| crystal | symmetry | case | functional | remark | result |
|---|---|---|---|---|---|
| SiC (carborundum) | P6_3mc | Al_Si at the (4,4) quadruple Shockley stacking fault (4SSF) on (0001), 4H, Zhdanov sequence towards the Si face, q = -1 | HSE06 on r2SCAN geometries (VASP) | not checked against measurements; uncertain by about 0.01 eV from the potential step across the fault | segregation energy (on the site nearest the fault plane, negative if bound, from the bulk's hexagonal site, from the side of the polar fault on which the guest's energy is lower) 0.130 eV |
| gaseous SiF3(OAc) | - | name: (acetato)trifluorosilane | ωB97M-V//ωB97X-D3(BJ) | not checked against measurements | vertical ionization energy 11.35 eV; adiabatic ionization energy 10.70 eV; adiabatic electron affinity 0.34 eV; anion vertical detachment energy 2.32 eV |
| wurtzite GaN with 16.7% Ca and 16.7% Hf on the cation sublattice | - | (0001) film, εxx = εyy = -2%, single SQS cell (Ga32Ca8Hf8N48), single ferroelectric domain | r2SCAN+rVV10 | - | clamped-ion piezoelectric constant e33 -0.89 C/m²; internal-strain part of the piezoelectric constant e33 1.77 C/m²; clamped-ion elastic constant C33 380 GPa |
| the gas-phase dissociative electron attachment e⁻ + SiMe2(nPr) → SiMe(nPr) + CH3⁻ | - | - | r2SCAN-D4//ωB97X-D3(BJ) | not checked against measurements | thermochemical threshold energy at 0 K 2.91 eV |
| the reaction CH3NHCH2* → CH3NHCH* + H* on W(110) | - | - | RPBE//rev-vdW-DF2 | - | activation barrier from the adsorbed reactant 0.57 eV |
| monoclinic hafnium(IV) oxide | - | native Hf interstitial (Hf_i), net charge +2 e | DFT-r2SCAN | such values missed their lab check | initial-state O 1s binding-energy shift from the perfect crystal (one atom 2.1 Å from the defect's centre, the 3rd highest in value of 3 sorts there) 0.62 eV; initial-state O 1s binding-energy shift from the perfect crystal (one atom 2.1 Å from the defect's centre, the 2nd highest in value of 3 sorts there) 0.89 eV; initial-state O 1s binding-energy shift from the perfect crystal (mean over 2 atoms 2.1 Å from the defect's centre, the highest in value of 3 sorts there) 0.98 eV; initial-state O 1s binding-energy shift from the perfect crystal (one atom 2.2 Å from the defect's centre) 0.67 eV; initial-state O 1s binding-energy shift from the perfect crystal (one atom 2.4 Å from the defect's centre) 0.59 eV; initial-state O 1s binding-energy shift from the perfect crystal (one atom 2.5 Å from the defect's centre) 0.77 eV |
| O vacancy close to the interface between Al2O3 and 4H-SiC(0001) | - | 3.1 Å inside the a-Al2O3 layer, measured from interface 2 with the C-face (000-1) of 4H-SiC, site bonded to 3 Al atoms | DFT-HSE06 | one site in one model; a nearby site is lower; a lower state of another sort isn't counted; a lower structure may be missing; this method missed its lab check | effective correlation energy U (charge +1) 0.50 eV |
| interstitial N at the Σ3 (111)[1-10] symmetric tilt grain boundary in CsCl-type RuAl | - | one solute atom per 0.62 nm² | RPBE | not checked against measurements; the fracture surfaces are metastable | Rice-Wang change in the work of separation per solute atom (negative if embrittling) (solute at its most stable site on either fracture surface) -1.92 eV |
| peroxide defect formed by hole self-trapping (charge state +2) in amorphous In-Ga-Zn-O (In:Ga:Zn = 1:1:4) | - | in the few-Å vicinity of a VBM O atom, initially threefold coordinated (Zn 1.86 Å, Zn 1.89 Å, In 1.97 Å), electron chemical potential at the CBM, w.r.t. the pristine film | HSE06 (relaxed in HSE06) | a learned potential made the glass; not checked against measurements, and a related check on crystals missed; one site in one model | formation energy (charge +2) 4.09 eV |
| diamond cubic elemental silicon | - | Zr interstitial defect (Zr_i), charge +1, spin 3/2, about Td symmetry, nucleus: Si with 4 Si at 2.35 to 2.36 Å, 5.96 Å from the atom with the most spin, mean of 12 alike | r2SCAN on HSE06 geometries | - | net spin on the atom (in its Voronoi cell) 0.008 electrons |
| the aqueous equilibrium [Pd(H2O)4]²⁺ + C5H7O2⁻ ⇌ [Pd(C5H7O2)(H2O)2]⁺ + 2 H2O | - | ligand, in any protonation state: acetylacetonate | ωB97M-V/SMD//B3LYP-D4 with 12 explicit outer waters | this method missed its lab check; the method's mean absolute error on like measurements is 1.8 log units; a structure keeps a stray imaginary mode | log10 of the binding constant at 25 °C 14.6; standard Gibbs energy of reaction at 25 °C -83.1 kJ/mol |
| gaseous La(OEt)3 | - | - | PBE0-D3(BJ) | - | dipole moment 2.75 D; HOMO energy -6.98 eV; theoretical HOMO-LUMO gap 5.83 eV; zero-point energy 544.5 kJ/mol; standard entropy at 298 K 560 J/(mol K); harmonic wavenumber of the strongest infrared band 1165 cm-1 |
| anatase TiO2 | I41/amd | Rh on Ti's site | DFT-r2SCAN | - | distance from the Rh atom to its nearest neighbour, O (charge +1) 1.89 Å; displacement of the Rh atom from the lattice site (charge +1) 0.05 Å; distance from the Rh atom to its nearest neighbour, O (charge 0) 1.90 Å; displacement of the Rh atom from the lattice site (charge 0) 0.06 Å; distance from the Rh atom to its nearest neighbour, O (charge -1) 2.00 Å; displacement of the Rh atom from the lattice site (charge -1) 0.00 Å |
| CoSi2/Al0.67Sc0.33N/CoSi2 stack in short circuit ((0001)-oriented wurtzite film, Si-terminated (111) electrodes) | - | 8 cation planes thick, ordered alloy with zigzag chains of the rarer cation, fluorite-type CoSi2 strained to fit the film, abrupt single-domain model | RPBE on r2SCAN+rVV10 geometries | the same calculation in r2SCAN+rVV10 missed its lab check; an electrode reconstructed; includes any change in the interface's bonding | change in the electron barrier on polarization switching (pointing away from the electrode minus toward it) -0.16 eV |
| monolayer SnS in the SnS-type structure | - | at +2% strain along the armchair axis with the other axis held, in a form with the cell's two metals shifted opposite ways, on the polar form's lattice | r2SCAN+rVV10 | not checked against measurements | energy relative to the polar form 89.21 meV per 4-atom cell |
| lone iridium adatom at a B step on Ir(111) whose edge has antimony in every second site | - | - | DFT-PBEsol | the adatom is metastable, as it's lower once it enters or rearranges the surface; the added element's arrangement is assumed | energy at the step's foot relative to the terrace -1.053 eV |